Ti2BaSe5 (P-1) was studied in DFT-r2SCAN, where its volume equals 28.4 Å³ per atom.
Zn2As2O7 (C2/m) was studied in DFT-r2SCAN, where its density equals 4.99 g/cm³, its energy above competing phases equals 10 meV/atom and its cohesive energy equals 4.07 eV/atom.